When Nb$_{2}$TaZrN$_{4}$ (space group R$\bar{3}$m, no. 166) (at 8 GPa) is calculated with vdW-DF-cx, the DOS within ~0.2 eV of E$_{F}$ is 0.381 states/eV per atom.